First-principles data

[DFT-PBE] ZrSnS2TeSe, 2D sheet (remark: doubtful: it includes the strain energy of another functional's geometry): energy of mixing from ZrSnS2Se2 and ZrSnS2Te2 as such sheets = -0.354 meV/atom